DFT results

Mg4Pd2Ag3 in P-3m1 / MS1 / computed band gap: 0.00 eV